Simulation summary

Calculations on the etch step (*Si)(*SiF)2SiF + H(g) → (*SiF)2SiHF + *Si• (H• breaking the Si-Si back bond) on Si(110) with a single fluorine atom chemisorbed on each first-layer silicon atom (in-plane cell area of 1.25 nm²) with r2SCAN+rVV10 yield a ZPE correction to the reaction energy (separated reactants → product) of 0.19 eV.